[r²SCAN+SOC] TaNb3P4 in Cm (remark: doubtful: the average over energy may be far from the value at the Fermi level itself, and can even change the other way): DOS within ~0.4 eV of E_F = 0.201 states/eV per atom
[r2SCAN] rhombohedral Ba6NPd in R-3: DOS within ~0.4 eV of E_F = 0.932 states/eV per atom
[r2SCAN] tetragonal RuO2 (ruthenium dioxide) in P4_2/mnm, neutral ruthenium-site vacancy (VRu), cell size N_atoms = 24: DOS within ~0.4 eV of E_F = 0.510 states/eV per atom
[optPBE-vdW] triclinic MoS8V3 in P1, nitrogen substituting for sulfur (N_S) (site 5 of 8), substitution level 1/16: DOS within ~0.4 eV of E_F = 0.494 states/eV per atom, near-E_F spin polarization = -5.38 %, cell spin magnetic moment = 2.999 μ_B, largest local spin magnetic moment μ_spin = 0.810 μ_B
[r2SCAN] tetragonal Ga2ScY2 in P4/mbm, indium substituting for gallium (InGa), substitution level 1/12: DOS within ~0.4 eV of E_F = 0.880 states/eV per atom
[HSEsol] tetragonal BPt2Rh4Sc2 in I4/mmm: DOS within ~0.4 eV of E_F = 0.523 states/eV per atom
[r2SCAN] eta-Cu2OTi4, phosphorus substituting for oxygen (PO), substitution level 1/4: DOS within ~0.4 eV of E_F = 0.603 states/eV per atom, near-E_F spin polarization = -12.55 %, cell spin magnetic moment = 10.16 μ_B, largest local spin magnetic moment μ_spin = 0.459 μ_B
[r²SCAN+SOC] trigonal Mo3TiV8 in P3m1, tungsten substituting for molybdenum (W_Mo) (next to 3 Mo, 1 Ti and 12 V), substitution level 1/9: DOS within ~0.4 eV of E_F = 0.721 states/eV per atom